Simulation summary

[RPBE] Ni₂Al₃ in P3̄m1, Ruᵢ-V_Al, vacancy on the 1a Al site, in a hole beside the vacant site (remark: not checked against measurements): formation energy relative to that of Ru on Al's site, at the 1a Al site = -0.98 eV, E_f − E_f,min for Ru sites, Ni-rich limit bounded by zero native defect formation energy = 2.06 eV, E_f − E_f,min for Ru sites, Al-rich limit bounded by zero native defect formation energy = 2.90 eV, defect formation energy relative to the lowest-energy Ru site, with chemical potentials halfway between their extremes = 2.35 eV